r2SCAN+rVV10 predicts that Sc3AlO (Pm-3m, No. 221) has an E_f of -1.59 eV atom⁻¹. r2SCAN gives LiAgB2 (P3m1, No. 156) an E_f of 0.15 eV atom⁻¹. r2SCAN+rVV10 gives K2BaCu3As3 (R-3c, No. 167) an E_f of -0.53 eV atom⁻¹. r2SCAN gives HgTaS2 (P-6m2, No. 187) an E_f of -0.89 eV atom⁻¹. r2SCAN gives NaPdIn4 (Pmma, No. 51) an E_f of -0.34 eV atom⁻¹. r2SCAN gives ErAu4 (I4/m, No. 87) an E_f of -0.65 eV atom⁻¹. r2SCAN gives Li9Pb7 (P4/mmm, No. 123) an E_f of -0.32 eV atom⁻¹. r2SCAN predicts that copper(II) fluoride (P2_1/c, No. 14) has an E_f of -1.81 eV atom⁻¹. In the lab, CuF2 (monoclinic, P21/c) shows a formation enthalpy of -538.9 kJ/mol (298 K). r2SCAN gives Cu2GaAlS4 (I-4, No. 82) an E_f of -0.84 eV atom⁻¹. r2SCAN gives ZrAgAl (F-43m) an E_f of -0.13 eV atom⁻¹. r2SCAN+rVV10 predicts that beryllium fluoride (P1, No. 1) has an E_f of -3.50 eV atom⁻¹. Experiment gives BeF2 (quartz type, P3121) a formation enthalpy of -1026.8 kJ/mol (298 K). r2SCAN gives Sc2(SeO3)3·3H2O (R3c, No. 161) an E_f of -1.59 eV atom⁻¹.